Calculated properties

## rock salt PuTe (110), slab thickness = 10.9 Å
PBEsol+SOC results
surface energy: 0.94 J/m2

## NaSr₂InBr₆ (R3), neutral Br vacancy defect (Vac_Br) (site 1 of 2), 30-atom host supercell
HSE06 hybrid DFT results
calculated widest gap near the Fermi level: 2.467 eV
calculated gap between filled and empty levels: 1.223 eV
net spin moment of the cell: 1 μB
largest spin moment on one atom: 0.165 μB

## Ca₂Rh₃Ni (R3̄m)
vdW-DF results
density of states within about 0.4 eV of the Fermi level: 0.954 states/eV per atom

## K₂CaSn₂S₄ (010) (C2/m), slab thickness = 6.0 Å
vdW-DF results
remark: doubtful: it includes the strain energy of another functional's geometry
surface energy: 0.45 J/m2